DFT results

crystal & symmetry & system & method & remark & result \\
\hline
Ag2 Cu1 Sn1 & P2$_1$/m & -2.25% biaxial strain in the (010) plane, other dimensions held & GGA-PBEsol & - & D(E) averaged from about 0.2 eV below to about 0.2 eV above E$_F$ 0.239 states/eV per atom; ΔE vs. the undeformed cell 13.71 meV atom⁻¹; average in-plane normal stress (+ tensile, − compressive) -5.997 GPa \\
Pt3 Ru5 & P$\bar{6}$m2 & - & r²SCAN & - & D(E) averaged from about 0.2 eV below to about 0.2 eV above E$_F$ 1.080 states/eV per atom \\
Ge2 La1 Pd2 & I4/mmm & -4.5% uniaxial strain along [001], other dimensions held & revTPSS & - & D(E) averaged from about 0.2 eV below to about 0.2 eV above E$_F$ 0.475 states/eV per atom \\
Hf5CN4 & I4/mmm & -3% uniaxial strain along [110] & GGA-PBE & - & D(E) averaged from about 0.2 eV below to about 0.2 eV above E$_F$ 0.273 states/eV per atom; ΔE vs. the undeformed cell 20.75 meV atom⁻¹; axial stress under uniaxial loading (tensile positive) -19.87 GPa \\
fcc antimony & - & - & GGA-PBE & - & D(E) averaged from about 0.2 eV below to about 0.2 eV above E$_F$ 0.716 states/eV per atom; mean carrier speed at the Fermi energy 13.52 10⁵ m/s \\
Co3 Cu2 Ni3 & R$\bar{3}$m & - & GGA-PBE & - & D(E) averaged from about 0.2 eV below to about 0.2 eV above E$_F$ 1.347 states/eV per atom; spin polarization near the Fermi level -75.97 %; highest spin magnetic moment among all atomic sites 1.932 μB \\
Hf4 W1 & P$\bar{3}$m1 & at 0.5 GPa & r²SCAN & - & D(E) averaged from about 0.2 eV below to about 0.2 eV above E$_F$ 0.785 states/eV per atom \\
Mo2 Ta1 & P$\bar{3}$m1 & - & LDA & - & D(E) averaged from about 0.2 eV below to about 0.2 eV above E$_F$ 0.529 states/eV per atom; mean carrier speed at the Fermi energy 7.121 10⁵ m/s \\
Al2 Co1 Mo1 & P4/mmm & - & r²SCAN & doubtful: the average over energy may be far from the value at the Fermi level itself, and can even change the other way & D(E) averaged from about 0.2 eV below to about 0.2 eV above E$_F$ 0.530 states/eV per atom \\
Co2 Fe1 Mn1 Ni4 & Pmm2 & +2.4% uniaxial strain along [001] & GGA-PBEsol & - & D(E) averaged from about 0.2 eV below to about 0.2 eV above E$_F$ 0.986 states/eV per atom; spin polarization near the Fermi level -13.31 %; highest spin magnetic moment among all atomic sites 2.937 μB; ΔE vs. the undeformed cell 3.042 meV atom⁻¹; axial stress under uniaxial loading (tensile positive) 4.033 GPa \\
TaMoAs2I2 & Cm & +1% uniaxial strain along [010] & PBE+D3(BJ) & doubtful & D(E) averaged from about 0.2 eV below to about 0.2 eV above E$_F$ 0.382 states/eV per atom \\
C3 Si7 & R3m & -1.5% biaxial strain in the (0001) plane & GGA-PBE & - & D(E) averaged from about 0.2 eV below to about 0.2 eV above E$_F$ 0.236 states/eV per atom; average in-plane normal stress (+ tensile, − compressive) -2.782 GPa \\
Ge2 Mn1 Nb1 & P2$_1$ & - & r²SCAN & - & D(E) averaged from about 0.2 eV below to about 0.2 eV above E$_F$ 0.517 states/eV per atom; spin polarization near the Fermi level -0.43 %; highest spin magnetic moment among all atomic sites 3.073 μB \\
C2 Ge2 Si3 Zr1 & P3m1 & at 6 GPa & GFN1-xTB (tight binding) & - & D(E) averaged from about 0.2 eV below to about 0.2 eV above E$_F$ 0.564 states/eV per atom \\
C1 Hf1 N2 Ti2 & P3m1 & -1.2% biaxial strain in the (0001) plane & RPBE & - & D(E) averaged from about 0.2 eV below to about 0.2 eV above E$_F$ 0.371 states/eV per atom; ΔE vs. the undeformed cell 5.265 meV atom⁻¹; average in-plane normal stress (+ tensile, − compressive) -6.382 GPa \\
As1 Br1 Mn2 & R3m & - & r²SCAN+rVV10 & - & D(E) averaged from about 0.2 eV below to about 0.2 eV above E$_F$ 0.357 states/eV per atom; mean carrier speed at the Fermi energy 3.758 10⁵ m/s; highest spin magnetic moment among all atomic sites 3.764 μB \\